First-principles data

aqueous conversion of [Ti(NH3)(H2O)5]³⁺ (octahedral, doublet) to [Ti(NH3)(H2O)6]³⁺ (pentagonal bipyramidal, doublet), balanced by liquid water by LC-ωPBE-D3(BJ)/SMD//B3LYP-D4 with no outer waters (remark: not checked against measurements) => standard Gibbs energy change at 25 °C 31.3 kJ/mol
ionizing collision of an electron with a free NiF molecule yielding Ni + F⁺ + 2e by CCSD(T)//ωB97X-D3(BJ) (remark: not checked against measurements) => thermochemical threshold at 0 K 21.80 eV
monoclinic HfO2 (P21/c), interstitial W, charge +3, spin 1/2, about C1 symmetry, nucleus: O with 1 W at 2.05 Å and 4 Hf at 2.13 to 2.51 Å, 2.05 Å from the atom with the most spin by r2SCAN on HSE06 geometries => ¹⁷O quadrupolar coupling constant CQ -2.99 MHz, site spin magnetisation (Voronoi-cell integration) 0.040 electrons
amorphous In-Ga-Zn oxide (In:Ga:Zn = 2:1:2), Zn atom (bonded to 4 O at 1.92 to 2.05 Å), defect-free, quenched sample 1 by LAK on r2SCAN geometries (remark: such values missed their lab check; a learned potential made the glass) => ⁶⁷Zn quadrupolar coupling constant C_Q 20.0 MHz
adatom of H on free-standing monolayer WS2 (2H) under 2% biaxial tension by dielectric-dependent range-separated hybrid r2SCAN (remark: such values missed their lab check) => ε(0/−) − Ev 2.24 eV, Ec − ε(0/−) 0.18 eV, vacuum-referenced (0/-1) charge transition level -4.08 eV
β-Ga2O3 (C2/m) with Ce on 4.17% of the Ga sites (1.6×10²¹ cm⁻³), periodic array of neutral dopants, site beside 6 O, at the undoped r2SCAN lattice, site symmetry m, no spin-orbit coupling by LAK on r2SCAN geometries (remark: the same calculation in HSE06 missed its lab check; dopant states pin the Fermi level, so the carrier count is an estimate) => εF − εv 3.782 eV, optical band gap widening 0.540 eV
gas-phase dissociation Ga(OiPr) → Ga + OiPr by r2SCAN-D4//ωB97X-D3(BJ) (remark: not checked against measurements) => energy required to break the bond at T = 0 K 4.03 eV
Se on Hf's site in free-standing monolayer 1T-HfSe2 by r2SCAN+rVV10 (remark: depends on the cell's size; not checked against measurements) => formation energy when neutral (from solid Se and hcp Hf) 5.40 eV, formation energy of the neutral defect under Hf-rich conditions 7.60 eV, formation energy of the neutral defect under Se-rich conditions 1.00 eV
clean W(110), reaction Hf(MeCp)2Me(OMe) → C14H19HfO* + H* (by C-H scission; Hf(MeCp)2Me(OMe) = methoxo(methyl)bis(methylcyclopentadienyl)hafnium) at a full inhibitor layer of acetic acid (bound by AcOH → C2H3O2* + ½ H2; 7.4 per nm²), less one molecule per cell,, 1.48 nm² cell, gas at 10 Pa by transition-state theory on r2SCAN+rVV10 (remark: not checked against measurements; a product has no bond to the surface, and might desorb; an unconfirmed saddle; with estimated vibrations) => log10 of the reverse rate constant in s⁻¹ at 250 °C 1.7
one Fe atom on free-standing graphene with a six-atom hole (one ring) by HSE06+rVV10 on r2SCAN+rVV10 geometries (remark: the same calculation in r2SCAN+rVV10 missed its lab check) => adsorption energy at the most stable site, relative to the isolated atom (positive = bound) 5.85 eV, energy of the most strongly bound site measured from the adatom state on the pristine sheet -5.71 eV
β-Si3N4(0001) termination carrying 6.0 NH2 + 6.0 NH per nm², Br atom (bonded to Br) of intact adsorbed Br2, coverage 0.67 per nm² by r2SCAN ΔSCF on r2SCAN+rVV10 geometries (remark: not checked against measurements; less sure, as electrons probably drifted into a level that the hole pulls down) => Br 3d5/2 XPS chemical shift referenced to the Br-bonded Br atom of gas-phase Br2 -4.76 eV, final-state contribution to the Br 3d5/2 core-level shift relative to Br bonded to Br in gas-phase Br2 -2.09 eV
isolated neutral Zn–La diatomic system, lowest electronic state found, relative to the separate atoms by scalar-relativistic ωB97M-V (remark: not checked against measurements) => pair interaction energy at an interatomic distance of 2.2 Å 1.676 eV, pair interaction energy at an interatomic distance of 2.4 Å 0.578 eV, pair interaction energy at an interatomic distance of 2.6 Å 0.065 eV
O interstitial in amorphous In-Ga-O (In:Ga = 1:5), at a site where it rests at charge 0 as a peroxide ion, with O bonded to Ga at 1.88 Å, In at 2.13 Å, and O bonded to Ga at 1.96 Å, Ga at 1.98 Å by HSE06 (relaxed in HSE06) (remark: a learned potential made the glass; not checked against measurements, and a related check on crystals missed; one site in one model) => Ec − ε(0/−) 1.19 eV, Ec − ε(−/2−) 1.45 eV, ε(0/2−) − Ev 1.89 eV, ε(0/−) − Ev 2.02 eV, ε(−/2−) − Ev 1.76 eV
the gas-phase reaction WO2F2 → WO2F + F by a collision-limit estimate on CCSD(T)//PBE0-D3(BJ) (remark: not checked against measurements) => log10 of the upper limit to the high-pressure-limit rate constant (s⁻¹) at 200 °C -45.9, log10 of the upper limit to the high-pressure-limit rate constant (s⁻¹) at 300 °C -34.8, log10 of the upper limit to the high-pressure-limit rate constant (s⁻¹) at 400 °C -27.0
IrI2 adsorbed on the Ir (111) facet by rev-vdW-DF2 => net charge of the adsorbed species by Bader analysis 0.05 e, work function change upon adsorption at one adsorbate per 1.03 nm² -0.83 eV, highest harmonic vibrational frequency of the adsorbate 179 cm^-1
a-In–Ga–Zn–O with cation ratio In:Ga:Zn = 4:2:3, Ga atom (with a share of the trapped electrons; neighbours O at 1.82, 1.84 and 1.90 Å; nearest metal In at 2.90 Å; 1.59 Å from the defect) at an O vacancy (charge 0; the missing O was bonded to 2 In and 1 Ga; nearest metals Ga at 1.6 Å, In at 1.8 Å, In at 1.9 Å, In at 3.1 Å and Ga at 3.3 Å) by r²SCAN (remark: a learned potential made the glass) => s-electron gain inside the atomic sphere vs. the same atom with no defect 0.05